{"compound": "ordered ScAl0.75Ga0.25O3", "space_group": "R3, rhombohedral", "method": "PBEsol", "D_calc [g cm⁻³]": 4.248, "mean nearest-neighbour (NN) spacing [angstrom]": 1.955, "unit-cell parameter a [angstrom]": 5.088, "cell length c [angstrom]": 27.32, "mean separation ⟨d⟩ between aluminum and its 6 closest neighbors [angstrom]": 1.952, "mean separation ⟨d⟩ between gallium and its 6 closest neighbors [angstrom]": 2.028}
{"compound": "ordered BeSi0.5Ge0.5AsP", "space_group": "P1, triclinic", "method": "PBE", "D_calc [g cm⁻³]": 3.688, "mean nearest-neighbour (NN) spacing [angstrom]": 2.246, "unit-cell parameter a [angstrom]": 7.485, "unit-cell parameter b [angstrom]": 7.489, "cell length c [angstrom]": 7.489, "mean separation ⟨d⟩ between germanium and its 4 closest neighbors [angstrom]": 2.417}